Calculations on Fe$_{6}$NiPt$_{5}$ (space group No. 71) with DFT (r2SCAN) yield a magnetization of 1.54 T and a spin polarization ratio at the Fermi level of -55 %.
Calculations on Li$_{3}$Mn$_{3}$Ti$_{2}$O$_{10}$ (space group No. 2) with hybrid DFT (HSE06) yield a computed electronic band gap of 2.90 eV.
Calculations on SrMgSnBr$_{6}$ (space group No. 102) with r2SCAN+rVV10 yield a first-neighbor distance r(Mg–Br) of 2.67 angstrom, a first-neighbor distance r(Sn–Br) of 2.96 angstrom and a first-neighbor distance r(Sr–Br) of 3.01 angstrom.
Calculations on Ra$_{2}$B$_{2}$O$_{5}$ (space group No. 2) with r2SCAN shifted to the HSE06 gap yield a static refractive index n(0) of 1.70, a clamped-ion dielectric permittivity ε(∞) of 2.89, a real part of the complex refractive index at 589 nm of 1.72, an optical birefringence (λ → ∞) of 0.060, a Δn(589 nm) of 0.063 and an Abbe coefficient of 58.